Calculated properties

| Compound | Space group | Case | Functional | Remark | Net p spin on the atom (in its PAW sphere) [electrons] |
|---|---|---|---|---|---|
| alpha-Al2O3 | R-3c | C on Al's site next to La on Al's site, charge 0, spin 1/2, about C1 symmetry, nucleus: O with 1 C at 1.42 Å and 3 Al at 1.90 to 2.11 Å, 1.42 Å from the atom with the most spin | hybrid DFT (HSE06) | - | 0.034 |
| beta-gallia | C2/m, No. 12 | Ag-on-Ga substitution (Ag_Ga), charge -1, spin 1/2, on the Ga site with 6 O at a mean 2.00 Å, about C1 symmetry, nucleus: O with 2 Ga at 1.80 Å and 1 Ag at 2.08 Å, 2.08 Å from the atom with the most spin | hybrid DFT (HSE06) | - | 0.078 |
| monoclinic HfO2 | P21/c | Rh on Hf's site, charge +1, spin 1, about C1 symmetry, nucleus: O with 1 Rh at 2.09 Å and 3 Hf at 2.17 to 2.30 Å, 2.09 Å from the atom with the most spin | hybrid DFT (HSE06) | - | 0.014 |
| monoclinic ZrO2 | P21/c | Al on Zr's site next to Ta on Zr's site, charge +1, spin 1/2, about C1 symmetry, nucleus: O with 3 Zr at 2.04 to 2.18 Å, 2.98 Å from the atom with the most spin | hybrid DFT (HSE06) | a lower, rearranged state exists | 0.017 |
| wurtzite aluminium nitride | P6_3mc, No. 186 | Ca-on-Al substitution (Ca_Al), charge 0, spin 1/2, about Cs symmetry, nucleus: N with 3 Al at 1.90 to 1.94 Å and 1 Ca at 2.22 Å, with the most spin | hybrid DFT (HSE06) | - | 0.492 |